Simulation summary

We ran DFT-r2SCAN on a C vacancy near the interface of SiO2 on 4H-SiC(1-100) (5.6 Å into the 4H-SiC from interface 1, at a site bonded to 4 Si) (remark: one site in one model; not converged with the cell's size; an unsure charge correction; the same calculation in HSE06 missed its lab check) and found that its (0/-3) charge transition level above the VBM of 4H-SiC is 1.92 eV and its (-3/-4) charge transition level above the VBM of 4H-SiC is 2.27 eV.